Computed values

r2SCAN+rVV10 gives the reaction La-O + HF → La-F + H-O of one molecule with one La-O bond in amorphous La2Hf2O7 (at one 2.28 Å bond picked for a low product, with the attacked La bonded to 7 O, and the leaving O to 3 La at angles of 91° and 147° to the bond, in the product) (remark: a learned potential made the glass; other bonds change too; the molecule falls apart with no barrier) a La–O distance for the scissile bond (attacked to departing atom) of 2.82 angstrom, a d(La–F) between the attacked atom and the F from the molecule of 2.39 angstrom, a distance of the transferred hydrogen atom from the molecule's fluorine atom of 2.39 angstrom and a separation between the departing oxygen and the hydrogen being transferred of 0.98 angstrom.